Calculated properties

Formula, Symmetry, System, Method, Remark, Result
Mg4AuCu, I422, "Mn substituting for Cu, 1 in 4", v2-sregTM, -, density of electronic states g(E) within roughly 0.4 eV on either side of the Fermi level 0.414 states/eV per atom; spin polarization P close to the Fermi level -11.27 %; maximum spin magnetic moment on a single atom 3.512 Bohr magnetons
Zr3W3Al2C4, "P-3m1, trigonal", "neutral Al on the C site (Al_C) (site 1 of 2), relative to the pure elements, supercell of 48 atoms", GGA-PBEsol, -, ΔEf 5.16 eV
Sc2MnCo2Al, "C2/m, monoclinic", -, optB86b-vdW, -, density of electronic states g(E) within roughly 0.4 eV on either side of the Fermi level 1.030 states/eV per atom; spin polarization P close to the Fermi level -13.31 %; maximum spin magnetic moment on a single atom 2.017 Bohr magnetons
NiBiTe, P3m1, "(11-20) surface, 16.0 Å film", r²SCAN, -, work function φ 4.64 eV
ordered La2PtPdAs0.5P1.5, "Imm2, orthorhombic", -, HSE06, -, theoretical E_gap 0.00 eV
Cs2SbOF5, "I4mm, tetragonal", -, HSE06, -, volume per atom 22.9 Å3/atom
Au3O4, "P2_1/c, monoclinic", -, r²SCAN, -, density of electronic states g(E) within roughly 0.4 eV on either side of the Fermi level 0.363 states/eV per atom
Hf3AlC, Cmcm, -, HSE06, -, density of electronic states g(E) within roughly 0.4 eV on either side of the Fermi level 0.405 states/eV per atom
MnPtCuAl, F-43m, -, HSE06, -, density of electronic states g(E) within roughly 0.2 eV on either side of the Fermi level 0.282 states/eV per atom; spin polarization P close to the Fermi level -13.21 %; maximum spin magnetic moment on a single atom 4.182 Bohr magnetons
RbLiWO4(100), "I-4, tetragonal", film 5.8 angstroms in thickness, HSE06, -, theoretical smallest valence-to-conduction band gap at the same k-point 6.189 eV
Ba3WO6 (tribarium tungstate), "C2/m, monoclinic", -, DD-r²SCANH, -, theoretical largest energy gap near the Fermi level 4.954 eV; theoretical HOMO-LUMO gap 4.954 eV
Ga6NP3As2, Pm, "neutral As vacancy (site 1 of 2), 24-atom cell, from the pure elements", GGA-PBEsol, -, ΔEf 2.55 eV
TaRuPt4, "F-43m, cubic", -, HSE06, -, density of electronic states g(E) within roughly 0.4 eV on either side of the Fermi level 0.469 states/eV per atom; spin polarization P close to the Fermi level -29.04 %; maximum spin magnetic moment on a single atom 1.974 Bohr magnetons
Mg2GeO4 (magnesium orthogermanate), "Fddd, orthorhombic", "neutral Ge vacancy (V_Ge), relative to the pure elements, supercell of 28 atoms", TPSS, doubtful: it includes the strain energy of another functional's geometry, ΔEf 10.60 eV
NiI3, "R-3, rhombohedral", "ultrathin sheet, 2 ML", r²SCAN+rVV10, -, net magnetic moment μ 0.25 μB per atom
Ba3Sb2P, "P-62m, hexagonal", "Sn replacing Sb (Sn_Sb), 12.5% Sn substitution", r²SCAN, -, unit cell dimension a 9.020 Å; cell parameter along the c axis 6.834 Å; d_avg (doped site to nearest atom) 2.861 Å; volume change per atom 0.306 %